Calculated properties

crystal & symmetry & system & theory & computed Eg [eV] \\
\hline
Pt3CoFe2 & - & (010) thin film, approximately 11 Å in thickness, {110}-oriented in the parent tetragonal frame, copper in place of the outermost iron & hybrid DFT (HSE06) & 0.00 \\
orthorhombic Al2PAs & Pmn21 & (100)-oriented surface, 9.8 Å slab & hybrid DFT (HSE06) & 2.44 \\
monoclinic Cd2Rb2SSe2 & C2/m & (110)-oriented surface, 8.1 Å slab & r2SCAN+D3(BJ)-ATM & 2.30 \\
Cs2InCl5 & I4mm & - & PBE0 & 5.77 \\